compound	symmetry	functional	mean atomic volume [Å³ per atom]
Ga4InPt3Y2	#115	r2SCAN	19.1
Np8CrS17	#12	r2SCAN	22.1
Ga3Sr2	#63	r2SCAN	27.9
Be12Co	#139	r2SCAN	8.0
Nb2Si2O12S	#9	r2SCAN	14.8
TiW2Mn	P4/nmm	r2SCAN	14.5
Mn3K2S4	#13	r2SCAN	23.4
Pd2RhS4	Imma	r2SCAN	17.7